[r2SCAN meta-GGA] InAlS3 (space group R3c), [0001] axis strained by -4.5%, remaining dimensions unchanged: average nearest-neighbor distance = 2.396 Å, smallest first-neighbour distance of aluminum = 2.368 Å, first-shell Al bond distance (max.) = 2.454 Å